r2SCAN on r2SCAN+rVV10 geometries run on surface-hydroxylated m-HfO2(-111) (2.3 OH_t and 2.3 OH_br per nm²), surface Hf atom (bonded to 6 O, and to Cl of the adsorbate; 1.6 Å below the adsorbate-free surface's top heavy atom) beside intact adsorbed MoO2Cl2, θ = 0.76 nm⁻² finished: net Bader charge of the hafnium atom in the ground state = 2.64 e, Bader charge on core-ionised Hf, counting the hole's positive charge = 2.77 e